## H₃PO₄-mediated Si–N bond scission in aqueous solution at a Si(OH)-NH vertex of the Si₄(NH)₆ cage (silicon nitride cluster model, H on the other vertices), with 3 extra explicit water molecules and 1 M etchant, via an associative route
ωB97M-V/SMD//B3LYP-D4 results
remark: this method missed its lab check
Eel(INT1, adduct) − Eel(separated reactants): -103.0 kJ mol⁻¹
electronic energy of the adduct intermediate IM2 with respect to the separated reactants: -93.7 kJ mol⁻¹
electronic energy of TS2 (H transfer) relative to the separated reactants: -87.7 kJ mol⁻¹
electronic energy of the third intermediate (an adduct) with respect to the isolated reactants: -109.2 kJ mol⁻¹